the gas-phase oxidative addition RuCl2(CO)2 + SiH2Cl2 → RuH(SiHCl2)Cl2(CO)2 by ωB97M-V//ωB97X-D3(BJ) (remark: this method missed its lab check on transition metals' reaction enthalpies; a species has a lower, rearranged form; a species has a lower isomer) → heat of reaction ΔH at 298 K -41.9 kJ/mol, free enthalpy of reaction Δ_rG at 100 °C and 1 bar 23.6 kJ/mol, free enthalpy of reaction Δ_rG at 200 °C and 1 bar 41.7 kJ/mol, free enthalpy of reaction Δ_rG at 300 °C and 1 bar 59.5 kJ/mol, free enthalpy of reaction Δ_rG at 400 °C and 1 bar 77.3 kJ/mol
oxidative addition Pt(CH3)2(g) + HF(g) → PtH(CH3)2F(g) by CCSD(T)//ωB97X-D3(BJ) (remark: the same calculation in ωB97M-V missed its lab check on transition metals' reaction enthalpies) → heat of reaction ΔH at 298 K -22.8 kJ/mol
gas-phase conversion of NbCl5 to Nb(CH3S)Cl4 via protonolysis by CH3SH with release of HCl by PBE0-D3(BJ)//ωB97X-D3(BJ) (remark: the same calculation in ωB97M-V missed its lab check on transition metals' reaction enthalpies) → heat of reaction ΔH at 298 K 6.4 kJ/mol
homogeneous gas-phase silylation step Ti(CH3)Cl3 + Si2Cl6 → Ti(SiCl3)(CH3)Cl2 + SiCl4 by PBE0-D3(BJ)//ωB97X-D3(BJ) (remark: not checked against measurements) → heat of reaction ΔH at 298 K 89.1 kJ/mol
gas-phase conversion of SiH(CH3)2(NH2) to SiH(CH3)(NH2)2 via protonolysis by NH3 with release of CH4 by CCSD(T)//ωB97X-D3(BJ) → heat of reaction ΔH at 298 K -66.1 kJ/mol
the gas-phase ligand exchange SnHCl3 + BH3 → SnH2Cl2 + BH2Cl by PW6B95-D3(BJ)//ωB97X-D3(BJ) (remark: not checked against measurements) → heat of reaction ΔH at 298 K -22.8 kJ/mol
exchange reaction SiHCl3(g) + In(CH3)3(g) → SiCl3CH3(g) + InH(CH3)2(g) by PBE0-D3(BJ)//ωB97X-D3(BJ) (remark: not checked against measurements) → heat of reaction ΔH at 298 K -45.0 kJ/mol
gas-phase conversion of YCl3 to Y(OOH)Cl2 via protonolysis by H2O2 with release of HCl by CCSD(T)//ωB97X-D3(BJ) (remark: the same calculation in ωB97M-V missed its lab check on transition metals' reaction enthalpies) → heat of reaction ΔH at 298 K -3.6 kJ/mol